DFT results

| compound | symmetry | system | functional | remark | result |
|---|---|---|---|---|---|
| second transition state in the aqueous cleavage of the Si-C bond of Si(OH)3-CH=CH2 (a cluster model of a low-k film, as made or after a plasma) by OH⁻ | - | 3 further explicit waters, etchant at 1 mol/L, associative path; at this point: Si-C breaks and H transfer | B3LYP-D4/C-PCM | - | Si–C distance to the leaving group 2.739 Å; imaginary frequency (absolute value) 277 cm⁻¹ |
| clean tungsten (110) surface | - | reaction Hf(NEtMe)4 → C12H31HfN4* + H* (by C-H scission; Hf(NEtMe)4 = tetrakis(ethylmethylamido)hafnium) at a full inhibitor layer of aniline (bound by aniline → C6H6N* + ½ H2; 2.0 per nm²), surface cell area 1.48 nm², p = 10 Pa | transition-state theory on optB88-vdW//r2SCAN+rVV10 | not checked against measurements; an unconfirmed saddle; assumes that the H is carried off; with estimated vibrations | log10 of the site-normalised net rate (s⁻¹) at 150 °C, parallel reactions not considered 2.7; log10 of the site-normalised net rate (s⁻¹) at 250 °C, parallel reactions not considered 0.8; log10 of the site-normalised net rate (s⁻¹) at 350 °C, parallel reactions not considered -0.5 |
| diamond cubic Si | Fd-3m | vacancy of Si next to interstitial H, charge -1, spin 1, about C3v symmetry | r2SCAN on HSE06 geometries | such values missed their lab check; the ground state is unsure; not corrected for spin contamination | spin-spin contribution to the zero-field splitting D 585 MHz; magnitude of the zero-field splitting parameter E (spin-spin contribution only) 0.00 MHz |
| rutile SnO2 | P42/mnm | interstitial Mn, in the lowest form on its migration path | HSE | the supercell may bias an open shell's anisotropy; not checked against measurements | lowest principal elastic dipole moment at charge +3 and EF = Ev (positive sign: defect expands the lattice) 7.6 eV; intermediate principal value of the elastic dipole tensor (positive = expansive) for charge state +3, Fermi level at the VBM 11.5 eV; maximum eigenvalue of the elastic dipole tensor Pij for q = +3 and EF = E_VBM (positive = expansive) 18.5 eV |
| clean platinum (111) surface | - | full inhibitor layer of (dimethylamino)trimethylsilane (bound by SiMe3(NMe2) → SiC5H14N* + ½ H2), 1.8 molecules per nm² in a 1.67 nm² surface cell | r2SCAN+rVV10 | this method missed its lab check on layers' densities and losses | mean reaction energy per molecule -1.38 eV; energy change on re-adsorption of the most loosely bound inhibitor molecule -1.21 eV |
| anatase (titanium(IV) oxide) | - | migration of the chlorine interstitial, path: the lowest for long-range travel within one plane, charge +1 | r²SCAN | a rival form or path lies close; it may have changed its form; not checked against measurements | activation energy for migration under -2% biaxial strain in the (001) plane 0.969 eV |
| amorphous Si3N4 surface with 4.3 NH2 nm⁻² and 4.3 NH nm⁻² | - | reaction N-H* + Ru(dmpd)2 → N-Ru(dmpd)* + Hdmpd (Ru(dmpd)2 = bis(2,4-dimethylpentadienyl)ruthenium) at a full inhibitor layer of acetic acid (bound by AcOH + NH2* → C2H3O2* + NH3; 4.3 per nm²), less one molecule per cell,, surface cell area 1.16 nm², p = 10 Pa | transition-state theory on optB88-vdW//r2SCAN+rVV10 | not checked against measurements; a spectator ligand has slipped on or left its metal; its edge-sharing tetrahedra may be unusually reactive; one patch of a glass that a learned potential made; the slab has a lower form; with estimated vibrations | Arrhenius activation energy for reaction from the adsorbed state (250 °C) 2.88 eV; log10 of the surface reaction rate constant relative to the adsorbed state, k in s⁻¹, T = 250 °C -14.9; log10(k_rev/s⁻¹) at 250 °C 3.2; log10 of the reactive uptake coefficient at 250 °C -24.5 |
| amorphous In-Ga-Zn oxide (In:Ga:Zn = 5:1:6) | - | O atom (bonded to 1 In, 2 Ga and 1 Zn; 2.88 Å from the defect) at an O vacancy holding one H (charge -1; as H on metal; the missing O was bonded to 1 In, 1 Ga and 1 Zn; nearest metals Ga at 1.8 Å, Zn at 2.1 Å, In at 2.7 Å, In at 3.0 Å and Zn at 3.0 Å) | r²SCAN | not checked against measurements; a learned potential made the glass; it may ionize in a larger cell; metals trap two of the electrons, and in HSE06 such forms are almost never as stable as charge +1; includes a lasting rearrangement of the glass; without the cell's charged background, about 0.2 eV higher per unit of positive charge; with the core hole its sign may differ | initial-state O 1s core-level binding energy shift relative to the O average in the defect-free film 0.97 eV; initial-state O 1s core-level binding energy shift relative to the same atom in the defect-free structure 0.17 eV |